First-principles data

compound & symmetry & theory & DOS at E$_F$ [per eV per atom] \\
\hline
Ga1 S2 Se1 Y4 & P2/m, no. 10 & r2SCAN meta-GGA & 0.38 \\
Ni1 Ti6 Zn5 & Immm, no. 71 & r2SCAN meta-GGA & 0.53 \\
Co1 Sb3 Zr5 & P6$_3$/mcm, no. 193 & r2SCAN meta-GGA & 0.53 \\
NbSeS & P-6m2 & r2SCAN+rVV10 & 0.46 \\